Simulation summary

CaTi2Ir2 (space group I4/mmm), 193Ir Mössbauer spectrum by r2SCAN meta-GGA => Ir quadrupole splitting -4.91 mm/s, main component V<sub>zz</sub> of the EFG tensor at Ir -31.9 ×10²¹ V/m², EFG asymmetry parameter η at the Ir site 0.00
monoclinic calcium silver iridium oxide (Ca<sub>2</sub>Ag<sub>2</sub>IrO<sub>6</sub>) (space group C2/m), 193Ir Mössbauer spectrum by r2SCAN meta-GGA => Ir quadrupole splitting -4.49 mm/s, main component V<sub>zz</sub> of the EFG tensor at Ir -28.9 ×10²¹ V/m², EFG asymmetry parameter η at the Ir site 0.21
orthorhombic radium gold americium selenide (RaAuAmSe<sub>3</sub>) (space group Cmcm), 197Au Mössbauer spectrum by r2SCAN+rVV10 => Au quadrupole splitting -0.96 mm/s, main component V<sub>zz</sub> of the EFG tensor at Au -8.51 ×10²¹ V/m², EFG asymmetry parameter η at the Au site 0.62
BaAu2Zn (space group R-3m), 197Au Mössbauer spectrum by r2SCAN meta-GGA => Au quadrupole splitting 2.45 mm/s, main component V<sub>zz</sub> of the EFG tensor at Au 23.1 ×10²¹ V/m², EFG asymmetry parameter η at the Au site 0.00
tetragonal CoRh<sub>4</sub>Ir<sub>4</sub> intermetallic (space group I4/mmm), 193Ir Mössbauer spectrum by r2SCAN meta-GGA => Ir quadrupole splitting -0.82 mm/s, main component V<sub>zz</sub> of the EFG tensor at Ir -5.25 ×10²¹ V/m², EFG asymmetry parameter η at the Ir site 0.27
LaIrGe2 (space group Immm), 193Ir Mössbauer spectrum by r2SCAN meta-GGA => Ir quadrupole splitting -2.88 mm/s, main component V<sub>zz</sub> of the EFG tensor at Ir -16.5 ×10²¹ V/m², EFG asymmetry parameter η at the Ir site 0.93
orthorhombic Mg<sub>6</sub>Pt<sub>2</sub>Au intermetallic (space group Immm), 197Au Mössbauer spectrum by r2SCAN meta-GGA => Au quadrupole splitting 0.13 mm/s
monoclinic RbAuGeSe<sub>3</sub> (space group C2/m), 197Au Mössbauer spectrum by r2SCAN+rVV10 => Au quadrupole splitting -5.41 mm/s, main component V<sub>zz</sub> of the EFG tensor at Au -51.0 ×10²¹ V/m², EFG asymmetry parameter η at the Au site 0.03
orthorhombic Y<sub>3</sub>Mg<sub>2</sub>RhIr<sub>2</sub>Sn (space group Amm2), 193Ir Mössbauer spectrum by r2SCAN meta-GGA => Ir quadrupole splitting -3.97 mm/s, main component V<sub>zz</sub> of the EFG tensor at Ir -23.2 ×10²¹ V/m², EFG asymmetry parameter η at the Ir site 0.83
tetragonal TiIrAuZn intermetallic (space group P4mm), 197Au Mössbauer spectrum by r2SCAN meta-GGA => Au quadrupole splitting -0.37 mm/s, main component V<sub>zz</sub> of the EFG tensor at Au -3.47 ×10²¹ V/m², EFG asymmetry parameter η at the Au site 0.00
TaFe2Ir (space group P4/mmm), 193Ir Mössbauer spectrum by r2SCAN meta-GGA => Ir quadrupole splitting 0.84 mm/s, main component V<sub>zz</sub> of the EFG tensor at Ir 5.44 ×10²¹ V/m², EFG asymmetry parameter η at the Ir site 0.00
IrI3 (space group C2/m), 193Ir Mössbauer spectrum by r2SCAN+rVV10 => Ir quadrupole splitting 0.62 mm/s, main component V<sub>zz</sub> of the EFG tensor at Ir 4.04 ×10²¹ V/m², EFG asymmetry parameter η at the Ir site 0.05
monoclinic Pd<sub>2</sub>Cu<sub>5</sub>Au<sub>2</sub> intermetallic (space group C2/m), 197Au Mössbauer spectrum by r2SCAN meta-GGA => Au quadrupole splitting 0.52 mm/s, main component V<sub>zz</sub> of the EFG tensor at Au 4.33 ×10²¹ V/m², EFG asymmetry parameter η at the Au site 0.88
tetragonal Cu<sub>4</sub>Au<sub>4</sub>Zn intermetallic (space group I4/mmm), 197Au Mössbauer spectrum by r2SCAN meta-GGA => Au quadrupole splitting 0.31 mm/s, main component V<sub>zz</sub> of the EFG tensor at Au 2.71 ×10²¹ V/m², EFG asymmetry parameter η at the Au site 0.70
rhombohedral lanthanum iridium telluride (La<sub>4</sub>Ir<sub>2</sub>Te) (space group R-3m), 193Ir Mössbauer spectrum by r2SCAN+rVV10 => Ir quadrupole splitting -0.73 mm/s, main component V<sub>zz</sub> of the EFG tensor at Ir -4.72 ×10²¹ V/m², EFG asymmetry parameter η at the Ir site 0.00
NbAuIn2 (space group P4/mmm), 197Au Mössbauer spectrum by r2SCAN meta-GGA => Au quadrupole splitting 2.49 mm/s, main component V<sub>zz</sub> of the EFG tensor at Au 23.5 ×10²¹ V/m², EFG asymmetry parameter η at the Au site 0.00
Rb2AuInI6 (space group P1), 197Au Mössbauer spectrum by r2SCAN+rVV10 => Au quadrupole splitting -4.39 mm/s, main component V<sub>zz</sub> of the EFG tensor at Au -41.3 ×10²¹ V/m², EFG asymmetry parameter η at the Au site 0.04
monoclinic lanthanum rhodium iridium telluride (La<sub>6</sub>Rh<sub>2</sub>IrTe<sub>3</sub>) (space group C2/m), 193Ir Mössbauer spectrum by r2SCAN+rVV10 => Ir quadrupole splitting -1.76 mm/s, main component V<sub>zz</sub> of the EFG tensor at Ir -11.4 ×10²¹ V/m², EFG asymmetry parameter η at the Ir site 0.08
orthorhombic Sc<sub>2</sub>FeIrGa<sub>4</sub> intermetallic (space group Amm2), 193Ir Mössbauer spectrum by r2SCAN meta-GGA => Ir quadrupole splitting 2.32 mm/s, main component V<sub>zz</sub> of the EFG tensor at Ir 15.0 ×10²¹ V/m², EFG asymmetry parameter η at the Ir site 0.03
Ca4IrPd (space group C2/c), 193Ir Mössbauer spectrum by r2SCAN meta-GGA => Ir quadrupole splitting -4.99 mm/s, main component V<sub>zz</sub> of the EFG tensor at Ir -32.1 ×10²¹ V/m², EFG asymmetry parameter η at the Ir site 0.23
hexagonal ScIrSn intermetallic (space group P6<sub>3</sub>/mmc), 193Ir Mössbauer spectrum by r2SCAN meta-GGA => Ir quadrupole splitting 5.43 mm/s, main component V<sub>zz</sub> of the EFG tensor at Ir 35.2 ×10²¹ V/m², EFG asymmetry parameter η at the Ir site 0.00
trigonal yttrium copper gold germanide (Y<sub>2</sub>CuAuGe<sub>2</sub>) (space group P3m1), 197Au Mössbauer spectrum by r2SCAN meta-GGA => Au quadrupole splitting 3.07 mm/s, main component V<sub>zz</sub> of the EFG tensor at Au 28.9 ×10²¹ V/m², EFG asymmetry parameter η at the Au site 0.00
Y2Au2In (space group P4/mbm), 197Au Mössbauer spectrum by r2SCAN meta-GGA => Au quadrupole splitting 2.14 mm/s, main component V<sub>zz</sub> of the EFG tensor at Au 18.7 ×10²¹ V/m², EFG asymmetry parameter η at the Au site 0.71
hexagonal Y<sub>2</sub>Au<sub>3</sub>Zn<sub>6</sub> intermetallic (space group P-62m), 197Au Mössbauer spectrum by r2SCAN meta-GGA => Au quadrupole splitting 1.76 mm/s, main component V<sub>zz</sub> of the EFG tensor at Au 16.2 ×10²¹ V/m², EFG asymmetry parameter η at the Au site 0.38
AuSBr (space group P21/c), 197Au Mössbauer spectrum by r2SCAN+rVV10 => Au quadrupole splitting 1.04 mm/s, main component V<sub>zz</sub> of the EFG tensor at Au 9.62 ×10²¹ V/m², EFG asymmetry parameter η at the Au site 0.30
Mn3Ir (space group P63/mmc), 193Ir Mössbauer spectrum by r2SCAN meta-GGA => Ir quadrupole splitting 1.23 mm/s, main component V<sub>zz</sub> of the EFG tensor at Ir 7.25 ×10²¹ V/m², EFG asymmetry parameter η at the Ir site 0.80
orthorhombic Cu<sub>2</sub>AuIn intermetallic (space group Pmmn), 197Au Mössbauer spectrum by r2SCAN meta-GGA => Au quadrupole splitting 0.21 mm/s, main component V<sub>zz</sub> of the EFG tensor at Au 1.88 ×10²¹ V/m², EFG asymmetry parameter η at the Au site 0.54
orthorhombic CaAuZn intermetallic (space group Imm2), 197Au Mössbauer spectrum by r2SCAN meta-GGA => Au quadrupole splitting 1.64 mm/s, main component V<sub>zz</sub> of the EFG tensor at Au 15.4 ×10²¹ V/m², EFG asymmetry parameter η at the Au site 0.10
Mg6IrAg5 (space group Immm), 193Ir Mössbauer spectrum by r2SCAN meta-GGA => Ir quadrupole splitting 0.42 mm/s, main component V<sub>zz</sub> of the EFG tensor at Ir 2.66 ×10²¹ V/m², EFG asymmetry parameter η at the Ir site 0.30
tetragonal Ca<sub>2</sub>IrCu<sub>3</sub>Ga<sub>4</sub> intermetallic (space group P-4m2), 193Ir Mössbauer spectrum by r2SCAN meta-GGA => Ir quadrupole splitting -0.77 mm/s, main component V<sub>zz</sub> of the EFG tensor at Ir -4.96 ×10²¹ V/m², EFG asymmetry parameter η at the Ir site 0.00
tetragonal CaHfNbIr<sub>2</sub> intermetallic (space group I-4m2), 193Ir Mössbauer spectrum by r2SCAN meta-GGA => Ir quadrupole splitting -3.69 mm/s, main component V<sub>zz</sub> of the EFG tensor at Ir -23.7 ×10²¹ V/m², EFG asymmetry parameter η at the Ir site 0.22
SrAu4Cd2 (space group I4/mmm), 197Au Mössbauer spectrum by r2SCAN meta-GGA => Au quadrupole splitting 1.32 mm/s, main component V<sub>zz</sub> of the EFG tensor at Au 11.1 ×10²¹ V/m², EFG asymmetry parameter η at the Au site 0.88